Calculated properties

cubic SrTiO3 (Pm-3m), Ag on Ti's site by DFT-r2SCAN (remark: the spin is unsure) => on-site magnetic moment of Ag in the -1 charge state, integrated over the PAW sphere 0.79 μ_B, on-site magnetic moment of Ag in the -2 charge state, integrated over the PAW sphere 0.48 μ_B